[HSE06] ZrNiCuAl (F4̄3m), +1.5% biaxial strain in the (001) plane: computed E_g = 0.00 eV
[MS-B86bl] MgYAlGe2 (P3m1): atomic volume = 22.0 Å^3/atom